First-principles data

Calculations on a neutral Se monovacancy (site 2 of 6) in Hf3Se6Te2Zr in Pm (24 atoms per supercell, pure elements as reference) with PBE+D3(BJ) yield an energy of formation of 3.68 eV.
Calculations on neutral antisite Br on the I sublattice in BrILa in P-6m2 (24 atoms per supercell, pure elements as reference) with LDA (remark: doubtful: it includes the strain energy of another functional's geometry) yield an energy of formation of -0.41 eV.
Calculations on a neutral N monovacancy (next to 4 Sc and 2 Ti) in N2ScTi in Pmmn (32 atoms per supercell, pure elements as reference) with LDA (remark: doubtful: it includes the strain energy of another functional's geometry) yield an energy of formation of 4.07 eV.
Calculations on neutral antisite Ga on the Sb sublattice in AlGaSb2 in C2/m (32 atoms per supercell, pure elements as reference) with PBE (remark: doubtful) yield an energy of formation of 0.27 eV.
With PBE+D3, we obtain for a neutral Ga monovacancy (site 1 of 4) in As3Ga2In in P3m1 (36 atoms per supercell, pure elements as reference) (remark: doubtful: it includes the strain energy of another functional's geometry) an energy of formation of 3.20 eV.
Calculations on neutral antisite Se on the Te sublattice (6-fold site) in Sb4Se3Te3 in P-1 (30 atoms per supercell, pure elements as reference) with PBE (remark: doubtful: it includes the strain energy of another functional's geometry) yield an energy of formation of -0.46 eV.
With r2SCAN+D4, we obtain for a neutral Se vacancy in Cd3SSeTe in P3m1 (under -1.5% of biaxial strain in the (0001) plane (on the ordered crystal's own axes), 24-atom cell, from the pure elements) (remark: doubtful: it includes the strain energy of another functional's geometry) an energy of formation of 2.85 eV.
Calculations on a neutral N monovacancy (site 4 of 4) in Sn3N4 (tin(IV) nitride) in P31c (28-atom host supercell, Sn-rich regime) with WC (remark: doubtful: it includes the strain energy of another functional's geometry) yield an energy of formation of 1.53 eV.
Calculations on a neutral Pt monovacancy in Al3CuPt in P3m1 (30 atoms per supercell, pure elements as reference) with RPBE (remark: doubtful: it includes the strain energy of another functional's geometry) yield an energy of formation of 2.96 eV.
Calculations on a neutral N monovacancy (site 4 of 6) in HfN2OZr in Cm (30 atoms per supercell, pure elements as reference) with LDA (remark: doubtful: it includes the strain energy of another functional's geometry) yield an energy of formation of 4.48 eV.
With LDA, we obtain for the neutral P self-interstitial in BInP2 in R3m (28 atoms per supercell, pure elements as reference) an energy of formation of -0.41 eV.
Calculations on a neutral O monovacancy (next to 2 Cr and 1 Mn) in CrMnO4 in Cmmm (24 atoms per supercell, pure elements as reference) with PBEsol yield an energy of formation of 3.23 eV.
With PET-OMat-S (machine-learned potential), we obtain for a neutral B interstitial in TaNbC in P3m1 (27-atom cell, from the pure elements) an energy of formation of -0.26 eV.
With WC, we obtain for a neutral Ni monovacancy in LuNi2Si2 in I4/mmm (-1% biaxial (001) strain, 25-atom supercell, elemental reference states) (remark: doubtful: it includes the strain energy of another functional's geometry) an energy of formation of 1.54 eV.
Calculations on a neutral S vacancy in S (sulphur) in P3_121 (24 atoms per supercell, pure elements as reference) with PBE+D3(BJ) (remark: doubtful: it includes the strain energy of another functional's geometry) yield an energy of formation of 1.26 eV.
Calculations on a neutral Nb monovacancy in C2HfNb in Pmmn (32 atoms per supercell, pure elements as reference) with LDA (remark: doubtful: it includes the strain energy of another functional's geometry) yield an energy of formation of 6.98 eV.
Calculations on a neutral O interstitial in Pt5InP in P4/mmm (28-atom cell, from the pure elements) with MACE-MPA-0 (machine-learned potential) yield an energy of formation of 1.21 eV.
Calculations on neutral antisite In on the Se sublattice (site 3 of 3) in GaIn3SSe3 in P3m1 (32 atoms per supercell, pure elements as reference) with r2SCAN+D3(BJ) (remark: doubtful) yield an energy of formation of 3.09 eV.
With PBE, we obtain for a neutral N monovacancy (next to 1 Al and 3 B) in AlBN2 in P3m1 (36 atoms per supercell, pure elements as reference) (remark: doubtful: it includes the strain energy of another functional's geometry) an energy of formation of 4.85 eV.
Calculations on a neutral P-on-As antisite in Al2PAs in R3m (52-atom cell, from the pure elements) with r2SCAN+D3(BJ) (remark: doubtful: it includes the strain energy of another functional's geometry) yield an energy of formation of -0.20 eV.
Calculations on a neutral Si monovacancy (site 2 of 2) in Ge3Si2Sn in P3m1 (24 atoms per supercell, pure elements as reference) with WC (remark: doubtful: it includes the strain energy of another functional's geometry) yield an energy of formation of 2.22 eV.
Calculations on a neutral Ti vacancy in C54 TiSi2 in Fddd (36-atom cell, Ti-rich) with PBE (remark: doubtful: it includes the strain energy of another functional's geometry) yield an energy of formation of 3.80 eV.
Calculations on a neutral Ge monovacancy in Ge3N8Si3 in R3 (28 atoms per supercell, pure elements as reference) with PBEsol (remark: doubtful: it includes the strain energy of another functional's geometry) yield an energy of formation of 8.54 eV.
With PBEsol, we obtain for a neutral Sb vacancy (site 2 of 5) in In2Ga4AsSb5 in Pm (24-atom cell, from the pure elements) an energy of formation of 2.52 eV.